Calculated properties

compound & space group & system & theory & calculated widest gap near the Fermi level [eV] & calculated gap between filled and empty levels [eV] \\
\hline
Zn$_3$S$_2$Te & R3m, No. 160 & Mg atom occupying a Zn lattice site (next to 3 S and 1 Te), sublattice concentration 1/12 & PBE0-1/3 & 2.658 & 2.658 \\